Calculated properties

With RPBE on r2SCAN+rVV10 geometries, we obtain for bulk tetragonal (P42/nmc) ZrO2 (clamped to the polar phase's lattice in its (100) plane, pseudocubic indices, fourfold axis in the plane along the polar phase's long axis) (remark: not checked against measurements) a computed band gap of 4.16 eV. Calculations on the reaction Ru(chd)* + O* → Ru* + cyclo[CH(O)CH2CH2CHCHCH]* on Ru(10-11) (chd: 1,3-cyclohexadiene) with r2SCAN+rVV10//rev-vdW-DF2 (remark: the same calculation in rev-vdW-DF2 missed its lab check; the saddle is only one stage's, and another may be higher; DFT didn't follow the whole path) yield a barrier height from the separately adsorbed reactants of 2.01 eV. Calculations on the etch step (*N)SiF3 + H(g) → *NH + SiF3(g) (H• breaking the last Si-N back bond, from the N side; once the site has reacted with 2 HF) on amorphous Si3N4 with 4.3 F and 4.3 NH per nm² (at a site with one Si that starts bonded to F at 1.57, F at 1.58, F at 1.58 and N at 1.67 Å, whose 1.67 Å bond breaks, 1.16 nm² cell) with RPBE//r2SCAN+rVV10 (remark: r2SCAN+rVV10 missed its lab check on barriers; a lower path may exist; its edge-sharing tetrahedra may be unusually reactive; one patch of a glass that a learned potential made; one site of one small amorphous model; semilocal DFT tends to lower or remove radicals' barriers; the surface is metastable, as it has a lower form) yield an activation energy E_a with respect to the adsorbed reactant state of 1.05 eV, a ΔE_TS vs. isolated reactants of 1.13 eV, a backward barrier from the surface-bound products of 1.39 eV and an overall reaction barrier, taken as the greatest climb from any state to a later one on the energy profile including desorption of 1.13 eV. Calculations on the reaction SiBr* + H* → HBr* + Si* on Si-terminated hexagonal MoSi2(10-11) with rev-vdW-DF2 yield a stretched Si-Br bond length in the TS geometry (bond breaking) of 3.26 angstrom, a r(Br···H) of the newly forming bond in the transition structure of 1.55 angstrom, a magnitude of the TS imaginary frequency with the slab atoms held fixed of 42 cm⁻¹, a net charge on the adsorbate at the saddle point (Bader partitioning) of -0.09 e and a ZPE correction to the forward barrier of -0.07 eV. Calculations on the antipolar Pbca polymorph of ZrO2 co-substituted with gadolinium (6.25% of metal sites) and cerium (3.12% of metal sites) and compensated by oxygen vacancies (1.56% of oxygen sites) (stress-free, one quasi-random Zr29Gd2CeO63 cell) with DFT-LDA (remark: not checked against measurements) yield a shortest lattice parameter of the pseudocubic cell of 5.029 angstrom, a middle pseudocubic lattice parameter of 5.084 angstrom and a largest pseudocubic lattice parameter of 5.229 angstrom. With CCSD(T)//ωB97X-D3(BJ), we obtain for the gas-phase dissociative ionization e⁻ + WCpH → WH + Cp⁺ + 2 e⁻ (remark: not checked against measurements) a thermodynamic threshold (T = 0 K) of 12.55 eV. Calculations on a vacancy of In next to interstitial H in InGaZnO4 [P2/m] (Ga and Zn ordered in rows, charge -2, on the In site with 6 O at 2.15 to 2.21 Å) with DFT (r2SCAN) (remark: such values missed their lab check) yield an O 1s XPS binding energy shift from the pristine host (initial-state approximation, one atom 1.5 Å away from the defect center) of 0.41 eV, an average initial-state O 1s core-level shift (CLS, binding-energy scale) from pristine bulk for 2 atoms in the shell 2.5 Å from the defect center, lower in value of the shell's 2 environments of -1.40 eV, an initial-state O 1s core-level binding energy shift relative to the pristine crystal, averaged over 2 atoms at 2.5 Å from the defect center (higher value of 2 inequivalent site types at that distance) of -1.31 eV, an initial-state O 1s BE shift vs. pristine bulk (one atom at 3.0 Å from the defect center, lower-valued of 2 distinct environments there) of -1.71 eV, an initial-state chemical shift of the oxygen 1s binding energy, referenced to the perfect lattice, for the atom with the higher value of 2 distinct kinds lying 3.0 Å from the centre of the defect of -0.51 eV and an O 1s XPS binding energy shift from the pristine host (initial-state approximation, one atom 3.7 Å away from the defect center) of -0.57 eV. With hybrid DFT (HSE06), we obtain for interstitial H next to interstitial O in diamond-cubic Ge [Fd-3m] (in its lowest form at each charge) a hydrostatic strain-induced shift in formation energy for charge state q = +1 at ΔV/V = -1.5%, with E_F at the valence band maximum of 133 meV, a hydrostatic strain-induced shift in formation energy for charge state q = +1 at ΔV/V = +1.5%, with E_F at the valence band maximum of -128 meV, a strain-induced change in formation energy of the defect in charge state +1 with the Fermi level at the valence band maximum, most favourable orientation, (001) biaxial strain of -2% of 319 meV, a strain-induced change in formation energy of the defect in charge state +1 with the Fermi level at the valence band maximum, most favourable orientation, (001) biaxial strain of +2% of -52 meV, a strain-induced shift in formation energy for the lowest-energy defect orientation, uniaxial stress along [110], -1% strain, q = +1, E_F = E_VBM of 77 meV and a strain-induced shift in formation energy for the lowest-energy defect orientation, uniaxial stress along [110], +1% strain, q = +1, E_F = E_VBM of -54 meV.